Computed values

| compound | symmetry | case | method | remark | result |
|---|---|---|---|---|---|
| Mg2O8Ti3 | P6_3mc | at the lattice parameters of Mg2Zr3O8 | GGA-PBE | doubtful | hole mass (harmonic mean over directions) 6.795 m_e |
| MoSeTe | - | sheet, +3.6% biaxial strain in its plane | GGA-PBEsol | - | hole mass (harmonic mean over directions) 0.581 m_e; energy relative to the unstrained cell 29.67 meV/atom; mean in-plane stress, positive in tension 3.887 N/m |
| α-NaO3V | C2/c | biaxially strained by +2% in the (001) plane, cell otherwise fixed | GGA-PBE | doubtful | hole mass (harmonic mean over directions) 7.888 m_e |
| Na3AgH4O4 | Cm | -1.5% uniaxial strain along [010] | GGA-PBEsol | doubtful | hole mass (harmonic mean over directions) 2.598 m_e |
| pre-perovskite PbTiO3 | I4/m | +2% uniaxial strain along [110], other dimensions held | GGA-PBE | - | hole mass (harmonic mean over directions) 1.201 m_e; energy relative to the unstrained cell 1.132 meV/atom; uniaxial stress, positive in tension 1.483 GPa |
| BaLi2O7Ta2 | I4/mmm | - | GGA-PBEsol | - | hole mass (harmonic mean over directions) 1.415 m_e; shear modulus (Hill average) 81.73 GPa; Young's modulus (Hill average) 198.8 GPa; elastic constant C11 352.6 GPa; elastic constant C12 109.2 GPa |
| ordered Ga0.5Al0.5Sb0.75As0.25 | Pm | - | GGA-PBE | doubtful: the gap is so narrow that the bands may be inverted | hole mass (harmonic mean over directions) 0.070 m_e |
| PbZnSSe | Pmm2 | - | GLLB-SC | - | hole mass (harmonic mean over directions) 0.585 m_e |